Computed values

Formula, Space group, Theory, Bulk modulus [GPa]
Sr-Ni-Cu-Al compound SrNiCuAl, "R3m, rhombohedral", DFT (PBEsol), 64
cadmium mercury zinc selenide Cd2HgZnSe4, "Pmm2, orthorhombic", Stillinger-Weber (force field), 56
iron germanide Fe9Ge, "C2/m, monoclinic", PET-OMat-S (machine-learned potential), 139
MgIn2S4, I-4, PET-MAD-S 1.6 (machine-learned potential), 33